Calculated properties

According to r2SCAN on r2SCAN+rVV10 geometries, a freestanding (100)-oriented ZrO<sub>2</sub> thin film 6 cation layers thick, cut from the ferroelectric orthorhombic Pca2_1 phase (c is the polar axis, 1×2 in-plane supercell, bare, 1 Ce on Zr sites per 51 Å² cell, in the film's middle layers) (remark: not checked against measurements; the doped film is only metastable) has a solution energy (taking up fluorite CeO2 and giving off monoclinic ZrO2) of 0.585 eV per Ce and a magnitude of the change on doping in the vacuum-level step of 0.05 eV.